According to r²SCAN, FeAl6 in Cmcm has a magnetic moment per atom of 0.0 Bohr magnetons per atom.
At the r²SCAN level, tetragonal La2 Rh2 Sn1 in P4/mbm shows a magnetic moment per atom of 0.0 Bohr magnetons per atom.